First-principles data

formula & symmetry & theory & remark & result \\
\hline
MgMn2Se3 & Immm & DFT (r2SCAN) & - & maximum integrated spin magnetization within an atomic sphere 4.40 μ_B \\
NaAs$_2$S$_3$ & No. 8 & r2SCAN+rVV10 & - & conduction-band effective mass 0.86 mₑ \\
Sr2CuIn & Amm2 & DFT (r2SCAN) & - & unscreened Drude plasma energy 3.76 eV; unscreened plasma energy (minimum over polarisation directions) 2.09 eV; ħω of the lowest plasmon 9.73 eV; Q$_{LSP}$ (−ε′/ε″) at 633 nm 0.79; solar absorptance α$_s$ (opaque) 39 %; visible light transmittance of a 10 nm film 48 % \\
CaYIrGe$_2$ & No. 12 & DFT (r2SCAN) & - & Ca 3d partial density of states at the Fermi level per eV per Ca atom 0.18; Y 4d partial density of states at the Fermi level per eV per Y atom 0.41; Ir 5d partial density of states at the Fermi level per eV per Ir atom 0.44; Ge 4s partial density of states at the Fermi level per eV per Ge atom 0.017; Ge 4p partial density of states at the Fermi level per eV per Ge atom 0.25 \\
Rb$_3$CaPb$_2$Br$_9$ & No. 164 & r2SCAN+rVV10 shifted to the HSE06 gap & - & n$_{⊥c}$ (λ = 589 nm) 1.96; refractive index along the c axis at 589 nm 1.97 \\
AgScP$_2$S$_6$ & No. 163 & r2SCAN+rVV10 & - & 4d-projected electron count per Ag site in the occupied bands 9.9; VBM-referenced center of mass of the occupied Ag 4d partial DOS -2.77 eV; 3d-projected electron count per Sc site in the occupied bands 1.6; 3p-projected electron count per P site in the occupied bands 2.9; 3p-projected electron count per S site in the occupied bands 4.6; VBM-referenced center of mass of the occupied S 3p partial DOS -2.79 eV \\
C$_{26}$H$_{36}$Cd$_2$N$_2$S$_6$ & No. 2 & r2SCAN+rVV10 & - & calculated V(∂E$_g$^dir/∂V) -0.19 eV; bulk modulus B 11.3 GPa \\
Y$_4$BiSb$_2$Se & No. 10 & r2SCAN+rVV10 & - & imaginary dielectric function ε$_2$ (interband only) at 3 eV 10; imaginary dielectric function ε$_2$ (interband only) at 5 eV 10 \\
La$_3$Al$_5$O$_{12}$ & No. 230 & DFT (r2SCAN) & - & first-order pressure coefficient of the electronic gap -1.2 meV/GPa; calculated change in band gap per unit volumetric strain 0.21 eV; calculated V(∂E$_g$^dir/∂V) 0.21 eV; bulk modulus B 172 GPa \\
Ni$_5$Pt$_3$ & No. 123 & DFT (r2SCAN) & metallic, and in good metals electrons carry most of the heat & κ$_e$ at room temperature (Wiedemann–Franz, PBEsol) 170 W m⁻¹ K⁻¹; Pugh's ratio B/G 2.42; longitudinal sound velocity 4.92 km/s; transverse speed of sound 2.54 km/s; average sound velocity 2.84 km/s; θ$_D$ 365 K; κ$_L$,min 1.0 W m⁻¹ K⁻¹ \\
BiMgIrO$_6$ & No. 163 & DFT (r2SCAN) & - & shear modulus μ 62.5 GPa; tensile modulus 160 GPa; Poisson's ratio 0.28; D$_{calc}$ 8.03 g cm⁻³; bulk modulus B 110 GPa; A$_U$ 0.64 \\
Mg$_3$PdAu$_4$ & No. 123 & DFT (r2SCAN) & - & unscreened Drude plasma energy 7.09 eV; unscreened plasma energy (minimum over polarisation directions) 6.55 eV; Q$_{LSP}$ (−ε′/ε″) at 633 nm 1.4; solar absorptance α$_s$ (opaque) 21 %; visible light transmittance of a 10 nm film 32 %; hyperbolic bandwidth 0.00 eV \\
Sc$_4$RuGa$_3$ & No. 25 & DFT (r2SCAN) & - & reflectivity (450 nm) 46 %; reflectivity (550 nm) 51 %; reflectivity (633 nm) 56 %; reflectivity (650 nm) 57 % \\
Sc$_2$CuAg & No. 225 & DFT (r2SCAN) & - & stiffness matrix element C$_{11}$ 130 GPa; stiffness matrix element C$_{12}$ 73.7 GPa; stiffness matrix element C$_{44}$ 47.1 GPa \\
Ac$_2$H$_2$TeS & No. 164 & DFT (r2SCAN) & - & calculated E$_g$^dir 2.49 eV; bandgap calculated with spin–orbit coupling (SOC) 2.27 eV \\
Sr$_2$Pd$_6$BAs & No. 166 & DFT (r2SCAN) & metallic, and in good metals electrons carry most of the heat & Pugh's ratio B/G 3.19; longitudinal sound velocity 4.30 km/s; transverse speed of sound 2.02 km/s; average sound velocity 2.27 km/s; θ$_D$ 256 K; κ$_L$,min 0.66 W m⁻¹ K⁻¹ \\
KNaAmTaO$_5$ & No. 129 & DFT (r2SCAN) & - & ⟨V$_{Bader}$⟩(K) 20.0 Å^3; ⟨V$_{Bader}$⟩(Na) 8.0 Å^3; ⟨V$_{Bader}$⟩(Am) 17.3 Å^3; ⟨V$_{Bader}$⟩(Ta) 10.5 Å^3; ⟨V$_{Bader}$⟩(O) 15.7 Å^3 \\
NaTlMoCl$_6$ & No. 163 & r2SCAN+U+rVV10 & - & shortest Mo–Cl distance 2.40 Å; shortest Na–Cl distance 2.77 Å; shortest Tl–Cl distance 3.12 Å \\
La4O3N & Cmmm & DFT (r2SCAN) & - & shear modulus μ 67.4 GPa; tensile modulus 173 GPa; Poisson's ratio 0.28; D$_{calc}$ 7.36 g cm⁻³; bulk modulus B 133 GPa; A$_U$ 0.27 \\
SrMg$_{14}$NiO$_{16}$ & No. 123 & r2SCAN+U shifted to the HSE06 gap & - & energy at which direct absorption first reaches 1 per micrometre 5.67 eV; calculated absorption onset energy minus bandgap 1.02 eV; energy at which direct absorption first reaches 10 per micrometre 5.71 eV; optical absorption coefficient for vertical transitions at a wavelength of 589 nm 0.00 per μm; limiting efficiency of a 0.5-micrometre-thick solar cell based on the direct absorption spectrum 0.0 % \\
Sc$_3$HfZr$_4$N$_8$ & No. 166 & DFT (r2SCAN) & - & unscreened Drude plasma energy 6.57 eV; unscreened plasma energy (minimum over polarisation directions) 6.00 eV; ħω of the lowest plasmon 2.62 eV; energy width of the transparent range above the plasmon 0.19 eV; Q$_{LSP}$ (−ε′/ε″) at 633 nm 5.4; solar absorptance α$_s$ (opaque) 23 % \\
HoZnSn$_2$ & No. 129 & DFT (r2SCAN) & - & free-carrier plasma frequency 5.29 eV; root-mean-square Fermi velocity 8.17 ×10⁵ m/s; ρλ 15.3 ×10⁻¹⁶ Ω m²; minimum plasma frequency 4.04 eV; ω$_p$,max 5.82 eV; best-axis ρλ 13.1 ×10⁻¹⁶ Ω m² \\
ScZr$_3$Sb$_2$ & No. 107 & DFT (r2SCAN) & - & color coordinate L* 74; CIELAB a* 3; yellowness (b*) 8; CIE 1976 a,b chroma 8 \\
Mg$_2$PaNpO$_8$ & No. 65 & DFT (r2SCAN) & - & ⟨V$_{Bader}$⟩(Mg) 5.0 Å^3; ⟨V$_{Bader}$⟩(Pa) 15.9 Å^3; ⟨V$_{Bader}$⟩(Np) 13.2 Å^3; ⟨V$_{Bader}$⟩(O) 14.2 Å^3 \\